Within optB88-vdW, Y<sub>6</sub>ScInN<sub>8</sub> (space group P2/m) (remark: doubtful: it includes the strain energy of another functional's geometry) is found to have an enthalpy of formation of -1.95 eV per atom.